Crystal	Symmetry	Case	Functional	Energy of formation [eV/atom]
MoInSi2	P4/mmm	-	r2SCAN+rVV10	-0.2
B4Re2V	Immm, no. 71	-	DFT-PBE	-0.4
PdS2Se2Zr	R-3m, no. 166	-	r2SCAN+rVV10	-1.0
CuLa2Ru	Fm-3m, no. 225	-	DFT-PBEsol	-0.1
K5Na5O8Tl2	Pmc2_1, no. 26	-	DFT (r2SCAN)	-1.3
Ba2BiI	R-3m, no. 166	-	r2SCAN+rVV10	-1.6
Cs3GaO6W	P1, no. 1	spin polarization neglected	DFT (r2SCAN)	-2.2
CN3NbTi3	R3m, no. 160	-	DFT (r2SCAN)	-1.6
Ge2ICl3	P21/m	-	r2SCAN+rVV10	-0.8
Cu2H	P-3m1, no. 164	-	vdW-DF3-opt2	0.1
B6LuMn2	Immm, no. 71	-	DFT (r2SCAN)	-0.6
C2CaLi3	P4/mmm, no. 123	-	DFT-PBEsol	0.2